{"formula": "WNi", "sg": "P4/mmm, tetragonal", "case": "-1.6% biaxial strain in the (001) plane", "xc": "DFT (LDA)", "electronic DOS in a window of about ±0.2 eV centered on the Fermi energy [states/eV per atom]": 0.927, "Fermi-surface average of vF [10⁵ m/s]": 4.378, "strain energy [meV per atom]": 6.178, "half-trace of the in-plane stress tensor (compression negative) [GPa]": -5.419}
{"formula": "MnFe₃", "sg": "Pmm2, orthorhombic", "case": "+1.6% biaxial strain in the (010) plane, other dimensions held", "xc": "DFT-PBE", "electronic DOS in a window of about ±0.2 eV centered on the Fermi energy [states/eV per atom]": 1.218, "Fermi-surface average of vF [10⁵ m/s]": 2.811, "strain energy [meV per atom]": 11.07, "half-trace of the in-plane stress tensor (compression negative) [GPa]": 10.32}
{"formula": "Si₇C", "sg": "P-43m, cubic", "case": "+3% uniaxial strain along [001]", "xc": "LAK", "electronic DOS in a window of about ±0.2 eV centered on the Fermi energy [states/eV per atom]": 0.015}
{"formula": "MoAs", "sg": "P6₃/mmc, hexagonal", "xc": "DFT-r2SCAN", "electronic DOS in a window of about ±0.2 eV centered on the Fermi energy [states/eV per atom]": 0.478, "Fermi-surface average of vF [10⁵ m/s]": 5.437}
{"formula": "TiMoRu₂", "sg": "P4/mmm, tetragonal", "xc": "DFT-r2SCAN", "electronic DOS in a window of about ±0.2 eV centered on the Fermi energy [states/eV per atom]": 0.718, "Fermi-surface average of vF [10⁵ m/s]": 4.519}
{"formula": "CaPbZrNbO₆", "sg": "P4mm, tetragonal", "case": "at 5 GPa", "xc": "DFT (LDA)", "electronic DOS in a window of about ±0.2 eV centered on the Fermi energy [states/eV per atom]": 0.345}
{"formula": "PbSn", "sg": "P6₃/mmc, hexagonal", "xc": "WC", "electronic DOS in a window of about ±0.2 eV centered on the Fermi energy [states/eV per atom]": 0.515, "Fermi-surface average of vF [10⁵ m/s]": 10.11}
{"formula": "Sc₆CoTe₂", "sg": "P-62m, hexagonal", "xc": "DFT-r2SCAN", "electronic DOS in a window of about ±0.2 eV centered on the Fermi energy [states/eV per atom]": 1.122}
{"formula": "W₃Ta₃PtAg", "sg": "Pmmm, orthorhombic", "case": "-1.5% biaxial strain in the (001) plane", "xc": "vdW-DF", "electronic DOS in a window of about ±0.2 eV centered on the Fermi energy [states/eV per atom]": 0.839}
{"formula": "CsCl-type CoSi", "sg": "Pm-3m, cubic", "case": "at 1.5 GPa", "xc": "DFT-PBEsol", "electronic DOS in a window of about ±0.2 eV centered on the Fermi energy [states/eV per atom]": 0.905, "Fermi-surface average of vF [10⁵ m/s]": 2.594, "spin polarisation of the electronic states near the Fermi level [%]": -51.01, "largest local spin magnetic moment μ_spin [Bohr magnetons]": 0.424}
{"formula": "Sr2CuWS6", "sg": "Fm-3m", "xc": "DFT-PBE", "electronic DOS in a window of about ±0.2 eV centered on the Fermi energy [states/eV per atom]": 0.499}
{"formula": "WMoO₆", "sg": "P4/mmm, tetragonal", "xc": "WC", "remark": "doubtful", "electronic DOS in a window of about ±0.2 eV centered on the Fermi energy [states/eV per atom]": 0.079}